Compound	Symmetry	Case	Theory	Conduction band minimum below the vacuum level [eV]
tetragonal LaSi2NbO8(100) surface	#119	3.4 Å thick	DFT-PBEsol	5.37
trigonal ordered In0.5Ga0.5P(11-20) surface	#156	4.0 Å thick	DFT (LDA)	3.93